{"compound": "ZrC", "space_group": "Fm-3m, cubic", "system": "palladium diffusion by exchange with a vacancy, C-site substitutional–vacancy pair, vacancy also on the C site", "method": "optB86b-vdW on r2SCAN geometries", "remark": "the same calculation in r2SCAN missed its lab check", "activation energy for diffusion with a frozen-in vacancy concentration [eV]": 3.01}
{"compound": "Ir(111), with a quarter layer of O in fcc hollows (2×2)", "system": "band of the antisymmetric C-H stretch of CH3 bonded to Pt (6 modes per cell) at the reacting site after the step Pt(MeCp)Me3 → C9H15Pt* + H* (Pt(MeCp)Me3 dissociates at a C-H bond of the ring's methyl), 1.0 nm² cell", "method": "rev-vdW-DF2", "remark": "the product may have lower forms", "mean bond length ⟨r⟩ of the stretching bonds [Å]": 1.100}
{"compound": "the first intermediate in the aqueous cleavage of the Ge-O bond of Ge(OH)3-OGe(OH)3 (a cluster model of GeO2) by acid hydrolysis with H3O⁺", "system": "4 further explicit waters, etchant at 1 mol/L, associative path; at this point: adduct", "method": "B3LYP-D4/C-PCM", "distance between the central Ge and the leaving O [Å]": 1.785}
{"compound": "bare GaP(110)", "system": "etch step *PH2 + *PH → *P + PH3(g) (PH3 forming from PH2 and a neighbouring PH; once the site has reacted with 3 HF), 1.25 nm² cell", "method": "r2SCAN+rVV10", "remark": "the product's form varies between like surfaces", "outward surface dipole change per cell from before to after the step, with any gas-phase product removed [e Å]": -0.35}
{"compound": "Rh atom dissolved interstitially in amorphous GeS2", "system": "defect charge 0, energetically preferred site of each cell, arithmetic mean over cells", "method": "r2SCAN+rVV10 on r2SCAN geometries", "remark": "not checked against measurements; a learned potential made the glass; the guest binds to a flaw of the glass in some cells; the glass settled further in some cells", "formation energy in the Rh-rich limit (bulk Rh reference) [eV]": -0.18, "solution energy relative to a free Rh atom [eV]": -5.97}
{"compound": "bare monoclinic HfO2(-111)", "system": "one impact of a neutral 50 eV Ar atom, incident at 30° from the normal, on a line that passes 0.55 Å from Hf 1.2 Å below the top and 1.68 Å from O 0.6 Å below the top, slab at 0 K", "method": "PBEsol on r2SCAN geometries", "remark": "not checked against measurements; one trajectory, not a mean", "net energy change of the relaxed slab plus any departed species at rest, relative to the pristine slab and the free projectile [eV]": 3.62}
{"compound": "Pd2Si", "space_group": "P-62m, hexagonal", "system": "silicon-site potassium (KSi), most favorable crystallographically distinct site, rich conditions limited only by the pure elements or spontaneous vacancies, no other intermetallics or compounds included", "method": "RPBE on r2SCAN geometries", "remark": "not checked against measurements", "solution energy of K under Pd-rich conditions, relative to bulk K [eV]": 1.44, "solution energy of K under Si-rich conditions, relative to bulk K [eV]": 3.42}
{"compound": "rutile GeO2", "space_group": "P4_2/mnm, tetragonal", "system": "germanium-site iron (FeGe), charge -1, spin 5/2, about D2h symmetry, nucleus: Ge with 6 O at 1.84 to 1.93 Å, 2.87 Å from the atom with the most spin, mean of 2 alike", "method": "r2SCAN on HSE06 geometries", "remark": "the isotropic part lacks core polarization", "a_iso(⁷³Ge) [MHz]": -0.99, "b(⁷³Ge) (hyperfine tensor with A∥ = a + 2b) [MHz]": -0.12}
{"compound": "CH3OH on C6H6-precovered Mo(110) (1.7 C6H6/nm²)", "system": "cell cross-section 1.75 nm^2", "method": "rev-vdW-DF2", "remark": "this method missed its lab check on clean surfaces", "adsorption energy (negative values indicate binding) [eV]": -0.75}
{"compound": "slab of hexagonal wurtzite Al0.86Sc0.14N(0001) in contact on both sides with the W-terminated surface of short-circuited WN(0001) electrodes", "system": "8 cation planes thick, ordered alloy with zigzag chains of the rarer cation, NiAs-type WN strained to fit the film, abrupt single-domain model, at the interface that the polarization points away from", "method": "r2SCAN+rVV10", "remark": "not checked against measurements", "interfacial N–W contact density (N in the film, W in the electrode) [per nm²]": 21.4, "length of the shortest contact between nitrogen in the film and tungsten in the electrode [Å]": 2.12, "avg. contact length, film N to electrode W [Å]": 2.34, "interfacial Al–W contact density (Al in the film, W in the electrode) [per nm²]": 24.6, "length of the shortest contact between aluminum in the film and tungsten in the electrode [Å]": 2.69, "avg. contact length, film Al to electrode W [Å]": 3.04}
{"compound": "amorphous Ga-Zn oxide (Ga:Zn = 1:1)", "system": "Zn atom (bonded to 4 O; 3.12 Å from the defect) at interstitial H (charge -1; as a hydroxyl; nearest metals Ga at 2.4 Å, Zn at 2.5 Å, Zn at 2.5 Å, Ga at 2.8 Å and Ga at 3.0 Å)", "method": "LAK on r2SCAN geometries", "remark": "such values missed their lab check; a learned potential made the glass; metals trap two of the electrons", "C_Q (e²qQ/h) of ⁶⁷Zn [MHz]": 26.7}
{"compound": "RuCp2 adsorbed on α-cristobalite SiO2(101) with 4.9 Si-H per nm²", "system": "undissociated, 0.61 molecules/nm²", "method": "r2SCAN+rVV10", "E_def(surface) [eV]": 0.00, "deformation energy of the adsorbate [eV]": 0.00, "interaction energy between the deformed adsorbate and the deformed surface [eV]": -0.46, "E_ads,nl (nonlocal dispersion part of the adsorption energy) [eV]": -0.33}
{"compound": "bare (0001) surface of α-Al2O3", "system": "band of the symmetric Si-C stretch of CH3 bonded to Si (mixed with the Al-O stretch of O bonded to three Al and Si; one mode per cell) at the reacting site after the step SiMe3(NMe2) → SiMe3* + NMe2*, supercell cross-section 1.4 nm²", "method": "rev-vdW-DF2", "remark": "other bonds also changed, which the equation doesn't show; the product may have lower forms", "mean bond length ⟨r⟩ of the stretching bonds [Å]": 1.875}
{"compound": "wurtzite ZnO", "system": "vacant oxygen site complexed with zinc-site copper (VO–CuZn), charge 0, spin 1/2, about Cs symmetry, nucleus: O with 1 Cu at 1.91 Å and 3 Zn at 2.00 Å, 1.91 Å from the atom with the most spin", "method": "r2SCAN on HSE06 geometries", "remark": "this charge is never the stable one", "¹⁷O quadrupolar coupling constant C_Q [MHz]": -3.10, "Voronoi spin population of the atom [electrons]": 0.151}
{"compound": "gaseous Sb(NMe2)", "system": "name: (dimethylamido)antimony", "method": "G0W0@ωB97X-D3(BJ)//ωB97X-D3(BJ)", "remark": "not checked against measurements; a ground state's spin is unsure", "E_B of occupied level 13 (numbered from the HOMO, degenerate levels grouped) [eV]": 16.8, "E_B of occupied level 14 (numbered from the HOMO, degenerate levels grouped) [eV]": 17.4, "E_B of occupied level 15 (numbered from the HOMO, degenerate levels grouped) [eV]": 20.5, "E_B of occupied level 16 (numbered from the HOMO, degenerate levels grouped) [eV]": 23.1, "E_B of occupied level 17 (numbered from the HOMO, degenerate levels grouped) [eV]": 27.6}
{"compound": "periclase (MgO)", "system": "magnesium-site titanium complexed with magnesium-site scandium (TiMg–ScMg), defect charge 0, electron spin 3/2, point symmetry close to C_2v", "method": "r2SCAN on HSE06 geometries", "summed spin population Σρ(Mg) [electrons]": 0.12, "summed spin population Σρ(O) [electrons]": 0.46, "summed spin population Σρ(Sc) [electrons]": 0.49, "summed spin population Σρ(Ti) [electrons]": 1.93}
{"compound": "RhSi", "space_group": "Pnma, orthorhombic", "system": "phosphorus interstitial migration, at the highest saddle point of the 3D migration path, P with 4 Si and 6 Rh neighbors and host Si off-site, while at the energy minimum P displaces one Si and sits on its site", "method": "r2SCAN meta-GGA", "remark": "rough, from a coarse k-mesh", "defect relaxation volume [Å^3]": 15.5}
{"compound": "NH3-facilitated water attack on cluster-modeled SiGe (GeH(SiH3)(OH)-SiH3) with Ge-Si bond rupture in an aqueous medium", "system": "3 additional explicit water molecules, 1 M etchant, associative mechanism", "method": "PBE0-D3(BJ)/SMD//B3LYP-D4", "remark": "this method missed its lab check; ωB97M-V's barriers for Ge and SiGe are far above those from measured etch rates", "Gibbs energy of activation at 25 °C taken as the largest increase from the reactants or any preceding minimum [kJ mol⁻¹]": 119.3, "log10 of the pseudo-first-order Eyring rate constant per bond in s⁻¹ at 25 °C and 1 mol/L etchant": -8.1}
{"compound": "the reaction CHC(O)O* → CO2* + CH* on Pt(111)", "method": "harmonic transition-state theory on RPBE//rev-vdW-DF2", "log10(k_f/s⁻¹) at 200 °C": 6.6, "log10(k_f/s⁻¹) at 300 °C": 7.9, "log10(k_f/s⁻¹) at 400 °C": 8.8, "log10 of the reverse reaction rate per site in s⁻¹ at unit coverages and 300 °C": -7.5}
{"compound": "C", "space_group": "Fd-3m", "system": "Be on C's site next to Sn on C's site, charge +1, spin 1/2, about Cs symmetry, nucleus: C with 4 C at 1.52 to 1.56 Å, 1.52 Å from the atom with the most spin, mean of 2 alike", "method": "HSE06 hybrid DFT", "A_iso(¹³C) [MHz]": -7.08, "dipolar ¹³C hyperfine coupling constant T (A∥ = a_iso + 2T) [MHz]": 2.78, "Voronoi spin population of the atom [electrons]": 0.014, "s contribution to the site's PAW-sphere spin magnetisation [electrons]": -0.001, "spin-up minus spin-down p occupation in the atom's PAW sphere [electrons]": 0.009}
{"compound": "amorphous InGaZnO4", "system": "Zn atom (neighbours O at 1.92, 2.00, 2.01 and 2.02 Å; nearest metal Zn at 2.92 Å; 3.98 Å from the defect) at an O vacancy with one H 2.9 Å away (charge 0; as H on metal; the missing O was bonded to 3 In and 1 Ga; the metals nearest to the vacant site are In at 1.8 Å, In at 2.2 Å, Ga at 2.2 Å, In at 3.4 Å and In at 3.6 Å)", "method": "HSE06 on r2SCAN geometries", "remark": "a learned potential made the glass; it may ionize in a larger cell; this form is never the stable one in HSE06", "atomic s spin population ρ_s in the PAW sphere [electrons]": 0.003, "on-site p spin magnetisation within the PAW radius [electrons]": 0.002, "d-projected spin population within the atomic PAW sphere [electrons]": 0.001}
{"compound": "reaction PF* → F* + P* on Mo/Si-terminated tetragonal MoSi2(110)", "method": "r2SCAN+rVV10//rev-vdW-DF2", "remark": "not checked against measurements", "ΔE of reaction with adsorbates at infinite separation [eV]": -1.42}
{"compound": "reaction Ti(N(CH3)2)2Cl2* → Ti(N(CH3)2)Cl2* + N(CH3)2* on Al-terminated γ-TiAl(110) precovered with 3.7 N(CH3)2 per nm²", "system": "cell cross-section 1.37 nm^2", "method": "optB88-vdW//rev-vdW-DF2", "remark": "the same calculation in rev-vdW-DF2 missed its lab check on clean surfaces' barriers; the layer rearranges into a higher form than its reference, and a lower one may exist", "activation barrier relative to the adsorbed reactant [eV]": 2.59, "transition-state energy referenced to the vapor-phase reactant [eV]": 1.75}
{"compound": "reaction Cu(hfac)2* → Cu(CF3C(O)CC(CF3)O)(hfac)* + H* on Al/Cu-terminated θ-CuAl2(101)", "system": "hfac: hexafluoroacetylacetonate", "method": "rev-vdW-DF2", "remark": "this method missed its lab check; the surface itself rearranges; the barrier may be far too high, as the path may not begin at the reactant's lowest pose; it probably has a faster way to split", "transition-state energy referenced to the vapor-phase reactant [eV]": -2.34}
{"compound": "reaction Hf(N(CH3)2)3(NH3)* → Hf(HN(CH3)2)(N(CH3)2)2(NH2)* on Hf/N-terminated HfN(100)", "method": "rev-vdW-DF2", "d(N–H) at the transition state for the bond being cleaved [Å]": 1.31, "N-H bond length in the transition state (forming bond) [Å]": 1.31, "magnitude of the imaginary frequency at the transition state in the rigid-slab approximation [cm^-1]": 1193, "net atomic Bader charges summed over the adsorbate in the transition state [e]": -0.32, "ZPE correction to E_a,fwd [eV]": -0.12}
{"compound": "the aqueous cleavage of the Zr-O bond of Zr(OSiH3)2(OH)-OSiH3 (a cluster model of a silicate of Zr) by HF2⁻", "system": "3 further explicit waters, etchant at 1 mol/L, a path on which the metal first binds the new group", "method": "ωB97M-V/SMD//B3LYP-D4", "remark": "this method missed its lab check; includes the metal's uptake of water; the metal may hold too few waters; forms with a further bridge, which can be much lower, were left out", "reactant complex (RC) electronic energy relative to infinitely separated reactants [kJ mol⁻¹]": -127.4, "ΔE_TS1 for Zr–F bond formation and Zr–O bond cleavage vs. separated reactants [kJ mol⁻¹]": -93.1, "electronic energy of the 1st intermediate (target bond intact, non-water ligand added to the metal) minus the sum of the electronic energies of the isolated reactants [kJ mol⁻¹]": -159.2, "electronic energy of the second transition state relative to the separated reactants (Zr-F forms and Zr-O breaks) [kJ/mol]": -130.8, "electronic energy of the second intermediate (bond intact, new non-water ligand on the metal) relative to separated reactants [kJ mol⁻¹]": -192.0, "electronic energy change from the separated reactants to transition state 3 (hydrogen transfer) [kJ mol⁻¹]": -147.4}
{"compound": "regular O atom near the interface of amorphous SiO2 on rutile SnO2(101)", "system": "0.3 Å into the rutile SnO2 from interface 1, total charge +1, reaction: O-H → H on another O, sought towards the channel's middle", "method": "HSE06 + transition-state theory with a kT/h prefactor", "remark": "one path at one site in one model; the reactants have a lower arrangement; not checked against measurements", "log10 of the ZPE-corrected forward rate constant in s⁻¹ at 125 °C": 10.1, "log10 of the ZPE-corrected forward rate constant in s⁻¹ at 400 °C": 11.5}
{"compound": "Ge(110), with one H on each top Ge atom", "system": "etch step (*Ge)(*GeH)2Ge(CH3) + H2O(g) → (*Ge)(*GeH)Ge(CH3)(OH) + *GeH2 (H2O breaking the Ge-Ge chain bond), 1.36 nm² cell", "method": "r2SCAN+rVV10", "remark": "the saddle covers only part of the step", "Ge-O distance at the transition state (a bond that the reaction forms) [Å]": 1.93, "Ge-H distance at the transition state (a bond that the reaction forms) [Å]": 1.76, "scissile O–H bond length in the transition structure [Å]": 1.19, "TS bond distance of the Ge–Ge bond cleaved in the reaction [Å]": 3.73, "lower limit of the transition-state imaginary vibrational frequency [cm^-1]": 463}
{"compound": "amorphous In-Ga-Zn-O (In:Ga:Zn = 3:2:1)", "system": "In atom (bonded to 5 O; 2.51 Å from the defect) at interstitial H (charge +1; as a hydroxyl; nearest metals In at 2.3 Å, In at 2.5 Å, In at 2.6 Å, Zn at 2.7 Å and In at 2.8 Å)", "method": "r2SCAN meta-GGA", "remark": "such values missed their lab check, which had only other elements; a learned potential made the glass", "quadrupole coupling constant C_Q of ¹¹⁵In [MHz]": -126, "electric field gradient asymmetry parameter": 0.65}
{"compound": "Al substituting for In, with F added, near the a-HfO2/a-In2O3 interface", "system": "at a depth of 0.3 Å in amorphous In2O3 from interface 1", "method": "HSE06 hybrid DFT", "remark": "one site in one model; the passivant doesn't stay bonded at the defect; not checked against measurements", "F binding energy relative to interstitial F 5.8 Å into a-In2O3, positive if bound, E_F at midgap of a-In2O3 [eV]": -0.32, "E_B, positive when bound, relative to interstitial F 5.8 Å deep in amorphous In2O3, E_F = E_CBM of amorphous In2O3 [eV]": -0.32}
{"compound": "GaN", "space_group": "P6_3mc, hexagonal", "system": "ordered In-for-Ga substitution (1 per 4 Ga sites), wurtzite, charge-neutral Ga3InN4 cell, space group P3m1, In occupying entire (0001) planes, (10-10)[-12-10] shear with all other stress components relaxed", "method": "r2SCAN meta-GGA", "relative volume change at 1.4% shear strain [%]": 0.0, "relative volume change at 3.5% shear strain [%]": 0.0, "relative volume change at 7% shear strain [%]": -0.1, "relative volume change at 10.5% shear strain [%]": -0.3, "relative volume change at 14% shear strain [%]": -0.5, "relative volume change at 17.5% shear strain [%]": -0.8}
{"compound": "monoclinic ZrO2", "space_group": "P21/c", "system": "Sb on Zr's site, net spin 1 μB at charge 0 and 0 μB at charge -1", "method": "DD-r2SCAN", "remark": "one charge is never the lowest (negative U)", "(0/-) charge transition level above the VBM [eV]": 3.23, "(0/-) charge transition level below the CBM [eV]": 2.78}